First-principles data

C15 Ir2Sr by r2SCAN → modulus of rigidity (G) 60 GPa, Young's modulus of elasticity 161 GPa
Mo5VCa6O24 in No. 2 by r2SCAN+U → modulus of rigidity (G) 40 GPa, Young's modulus of elasticity 104 GPa
Nb2Na2Si3O12 in No. 15 by r2SCAN → modulus of rigidity (G) 62 GPa, Young's modulus of elasticity 157 GPa
thortveitite-type indium germanate by r2SCAN+rVV10 → modulus of rigidity (G) 54 GPa, Young's modulus of elasticity 144 GPa